Task: estimate the r2SCAN + T-matrix and Boltzmann transport result for an Y substitutional on Si in 4H-SiC (4H polytype, quasi-cubic (k) Si site, neutral, 1 unpaired electron, 1e20 defects/cm³) (remark: this method missed its lab check; leaves out scattering by the defect's spin or reorientation; rough, as its electronic state depends on the k-points).
Answer: mean phonon-defect scattering rate from the force-constant change alone (2 THz) 1.1 ns⁻¹, mean phonon-defect scattering rate from the force-constant change alone (3 THz) 9.5 ns⁻¹, mean phonon-defect scattering rate from the force-constant change alone (4 THz) 140 ns⁻¹, mean phonon-defect scattering rate from the force-constant change alone (6 THz) 220 ns⁻¹, mean phonon-defect scattering rate from the force-constant change alone (8 THz) 120 ns⁻¹ and mean phonon-defect scattering rate from the force-constant change alone (12 THz) 82 ns⁻¹

Task: estimate the LAK with a full core hole on r2SCAN geometries result for an O atom (neighbours Ga at 1.84 Å (which has 4 O), Ga at 2.06 Å (5 O), In at 2.08 Å (4 O)) in amorphous In-Ga-Zn-O (In:Ga:Zn = 2:3:1) (defect-free, quenched sample 7, 1 eV broadening, energy scale calibrated to ZnO's measured peak) (remark: such values missed their lab check; a learned potential made the glass).
Answer: onset of the O K-edge absorption (where the cross-section reaches 0.25 Mb) 531.81 eV, centroid of the O K-edge absorption (over 528 to 548 eV) 538.69 eV, peak energy of the O K-edge absorption (1st of 3 peaks) 533.6 eV, peak energy of the O K-edge absorption (2nd of 3 peaks) 537.1 eV and peak energy of the O K-edge absorption (3rd of 3 peaks) 546.5 eV

Q: What does r²SCAN give for the Au-Mn pair (Au_{Si}–Mn_{i}) in Si (net spin 3 μB at charge +1 and 4 μB at charge 0) (remark: may be a broken-symmetry spin state; such values missed their lab check)?
A: The relaxation energy (charge +1, from the geometry of charge 0) is 0.07 eV, the Huang Rhys factor (charge +1, from the geometry of charge 0) is 4.2, the effective phonon energy (charge +1, along the +1/0 configuration coordinate) is 18 meV, the relaxation energy (charge 0, from the geometry of charge +1) is 0.06 eV, the Huang Rhys factor (charge 0, from the geometry of charge +1) is 3.4 and the effective phonon energy (charge 0, along the +1/0 configuration coordinate) is 17 meV.

Task: estimate the BEEF-vdW on rev-vdW-DF2 geometries result for an ordered monolayer of the thiol C18H38S (R-SH → RS* + H*, R = octadecyl, H* on a surface anion) on bare hexagonal La2O3(0001) (4.99 molecules per nm², 2 per cell) (remark: this kind of calculation missed its lab check; such changes were mostly too negative; includes a rearrangement of the surface).
Answer: change in work function on coating (the step in the vacuum level, with no band bending) 0.05 eV

Task: estimate the CCSD(T)//ωB97X-D3(BJ) result for the gas-phase dissociative ionization e⁻ + AlCl2(dmae) → AlCl2 + dmae⁺ (rearranged) + 2 e⁻ (dmae: 2-dimethylaminoethoxo) (remark: not checked against measurements).
Answer: thermochemical threshold energy at 0 K 10.91 eV

Task: estimate the HSE06 result for F on O's site next to In on Hf's site in monoclinic HfO2 in P21/c (charge -1, spin 1/2, on the O site with 3 Hf at a mean 2.08 Å, about C1 symmetry, nucleus: F with 2 Hf at 2.09 to 2.18 Å, 1 In at 2.28 Å and 1 O at 2.37 Å, part of the defect, 2.28 Å from the atom with the most spin) (remark: this charge is never the stable one; in a test radical the isotropic part was over 25% off the all-electron value).
Answer: isotropic ¹⁹F hyperfine coupling a 685 MHz and axial ¹⁹F hyperfine coupling b (A∥ = a + 2b) 41.0 MHz

Q: What does optB88-vdW//rev-vdW-DF2 give for atomic Al adsorbed on Al-terminated Al3Ti(110) precovered with 17.1 Al per nm² (1.4 nm² cell) (remark: the same calculation in rev-vdW-DF2 missed its lab check on clean surfaces; the surface itself rearranges; the layer rearranges into a higher form than its reference, and a lower one may exist)?
A: The formation energy (against Al(s)) is 0.07 eV and the change in adsorption energy from the clean surface (positive if weaker) is 0.08 eV.

Task: estimate the HSE06-D3(BJ)//r2SCAN+rVV10 result for the etch step (*O)3SiF + H(g) → (*O)2SiF• + *OH (H• breaking the Si-O back bond, from the O side) on α-cristobalite SiO2(101) with 4.9 F per nm² (1.63 nm² cell) (remark: this method missed its lab check on barriers; a lower path may exist; semilocal DFT tends to lower or remove radicals' barriers).
Answer: activation barrier (from the adsorbed state) 1.75 eV, transition-state energy (relative to the separated reactants) 1.72 eV, reverse barrier 0.66 eV and overall barrier (largest rise from any state to a later one) 1.75 eV

Q: What does r2SCAN + T-matrix and Boltzmann transport give for a Re substitutional on Ga in GaN (charge +2, 2 unpaired electrons, no free-carrier scattering, 1e20 defects/cm³, averaged over directions) (remark: this method missed its lab check on dopants that give free carriers; leaves out scattering by the defect's spin or reorientation)?
A: The lattice thermal conductivity at 300 K (with only the defect's mass change) is 114 W/(m K).

Task: estimate the r²SCAN result for cleavage on the (11-20) plane of hexagonal Sc in P63/mmc, no. 194 (cut between atomic planes 1.67 Å apart) (remark: a lower, probably false magnetic state was set aside).
Answer: rigid separation energy (at a rigid opening of 0.15 Å) 0.038 J/m², rigid separation energy (at a rigid opening of 0.3 Å) 0.138 J/m², rigid separation energy (at a rigid opening of 0.45 Å) 0.278 J/m², rigid separation energy (at a rigid opening of 0.6 Å) 0.442 J/m², rigid separation energy (at a rigid opening of 0.8 Å) 0.678 J/m² and rigid separation energy (at a rigid opening of 0.9 Å) 0.799 J/m²

Task: estimate the r2SCAN with HSE06 band edges result for an Ir substitutional on Pb in macedonite (PbTiO3) (remark: spin-orbit coupling matters here, and is left out; less sure for a partly filled d or f shell; the host's gap is unsure).
Answer: transition level above valence band (0/-1) 1.28 eV and transition level below conduction band (0/-1) 1.78 eV

Task: estimate the r²SCAN result for La_{i} migration in hexagonal GeO2 (path: the lowest for long-range travel along one line, charge +3) (remark: a rival form or path lies close; depends on the cell's size; not checked against measurements).
Answer: lowest principal value of the saddle's elastic dipole less the ground state's orientation average (positive if it expands the crystal) -9.4 eV, middle principal value of the saddle's elastic dipole less the ground state's orientation average (positive if it expands the crystal) -1.0 eV and highest principal value of the saddle's elastic dipole less the ground state's orientation average (positive if it expands the crystal) 7.4 eV

Task: estimate the LAK on r2SCAN geometries result for a Zn atom (bonded to 4 O; 3.82 Å from the defect) at interstitial H (charge +1; as a hydroxyl; nearest metals Zn at 2.3 Å, Zn at 2.4 Å, Ga at 2.5 Å, Zn at 2.5 Å and Zn at 2.5 Å) in amorphous Ga-Zn oxide (Ga:Zn = 1:2) (remark: such values missed their lab check; a learned potential made the glass).
Answer: quadrupole coupling C_Q of ⁶⁷Zn 29.4 MHz

Task: estimate the ωB97M-V//ωB97X-D3(BJ) result for gaseous Co(SiClF2)(tmeda)Cl (tmeda: tetramethylethylenediamine).
Answer: energy of the doublet relative to the quartet 42.5 kJ/mol

Task: estimate the r2SCAN with half a core hole result for an O atom (of a hydroxyl; neighbours Ga at 1.94 Å (which has 5 O), Ga at 1.95 Å (5 O); H at 0.969 Å; 0.97 Å from the defect) at interstitial H (charge +1; as a hydroxyl; nearest metals Ga at 2.5 Å, Ga at 2.6 Å, Ga at 2.6 Å, Ga at 3.1 Å and Ga at 3.2 Å) in amorphous In-Ga-Zn oxide (In:Ga:Zn = 1:4:1) (1 eV broadening, energy scale calibrated to ZnO's measured peak) (remark: not checked against measurements; a learned potential made the glass).
Answer: peak cross-section of the O K-edge absorption (1st of 3 peaks) 0.95 Mb, peak cross-section of the O K-edge absorption (2nd of 3 peaks) 1.03 Mb and peak cross-section of the O K-edge absorption (3rd of 3 peaks) 0.89 Mb

Task: estimate the r²SCAN result for cubic FeAl in Pm-3m, no. 221 (in tension along [111], other stresses relaxed) (remark: a lower, probably false magnetic state was set aside; run without spin, though a magnetic state lies lower at the highest stress; past the first instability in r2SCAN).
Answer: volume change (at 32.5% tensile strain) 16.9 %